Pd4S (space group P-421c) by r²SCAN => D_calc 10.20 g/cc, energy above the lowest-energy combination of other phases -2 meV atom⁻¹, cohesion energy 4.09 eV per atom, DOS at the Fermi level 0.49 per eV per atom [experiment: density = 10.27 g/cm³ (single crystal, 298 K)]